{"formula": "HfNa8Sb4", "sg": "Fd-3m, #227", "xc": "r²SCAN+rVV10 shifted to the HSE06 gap", "long-wavelength refractive index": 2.62, "clamped-ion dielectric permittivity ε(∞)": 6.89, "real refractive index (589 nm)": 3.30, "optical absorption edge at 1 μm⁻¹ (direct transitions only) [eV]": 2.21, "calculated onset–gap separation (E_onset − E_gap) [eV]": 0.28, "optical absorption edge at 10 μm⁻¹ (direct transitions only) [eV]": 2.39}
{"formula": "C6H20N3O8P", "sg": "P21, #4", "xc": "r²SCAN+rVV10", "E(VB) − E(VB−1) [eV]": 0.00}